Calculated properties

According to PBEsol, the (11$\bar{2}$0) face of VGe$_2$Sb (No. 160) (3.6 Å thick film) has a mean nearest-neighbor separation of 2.409 Å, a slab thickness d between the centres of the outermost atoms of 2.877 Å and a closest atom–atom distance of 2.318 Å. According to PBE, the (11$\bar{2}$0) face of MgPbSSe (No. 160) (8.1 Å thick film) has a mean nearest-neighbor separation of 2.556 Å, a slab thickness d between the centres of the outermost atoms of 6.931 Å and a closest atom–atom distance of 2.427 Å. At the PBEsol level, the (010) face of Ga$_5$P$_2$As$_2$Sb (No. 8) (6.0 Å thick film) shows a mean nearest-neighbor separation of 2.395 Å, a slab thickness d between the centres of the outermost atoms of 4.840 Å and a closest atom–atom distance of 2.317 Å. According to PBEsol, the (11$\bar{2}$0) face of N-phase NaNbO$_3$ (5.5 Å thick film) has a mean nearest-neighbor separation of 1.971 Å, a slab thickness d between the centres of the outermost atoms of 4.334 Å and a closest atom–atom distance of 1.780 Å. At the PBEsol level, the (10$\bar{1}$0) face of ZrNiAl (No. 189) (17.7 Å thick film) shows a mean nearest-neighbor separation of 2.538 Å, a slab thickness d between the centres of the outermost atoms of 16.36 Å and a closest atom–atom distance of 2.422 Å. According to PBEsol, a (100) film of SnGeO4 (about 10 Å thick ({110} on the underlying tetragonal axes), with Se for the outermost O) has a mean nearest-neighbor separation of 2.017 Å, a vertical distance between the top and bottom atoms of 10.95 Å and a nearest-neighbour separation between a substitutional atom and the host film of 2.628 Å. According to PBE, the (110) face of KHg$_2$ (No. 74) (11.2 Å thick film) has a mean nearest-neighbor separation of 3.292 Å, a slab thickness d between the centres of the outermost atoms of 10.52 Å and a closest atom–atom distance of 3.103 Å. According to PBE, a (100) film of TaMo (~10 Å thick, outermost Ta replaced by Ti) has a mean nearest-neighbor separation of 2.694 Å, a vertical distance between the top and bottom atoms of 7.888 Å and a nearest-neighbour separation between a substitutional atom and the host film of 2.680 Å.